Calculated properties

An O atom (bonded to 1 In, 1 Ga and 2 Zn; 2.97 Å from the defect) at an O vacancy (charge 0; the missing O was bonded to 3 In and 1 Zn; nearest metals Zn at 1.6 Å, In at 2.0 Å, In at 2.3 Å, In at 2.5 Å and Zn at 3.0 Å) in InGaZnO4 in the amorphous phase was studied in LAK on r2SCAN geometries (remark: such values missed their lab check; a learned potential made the glass), where its ¹⁷O C_Q equals 3.66 MHz.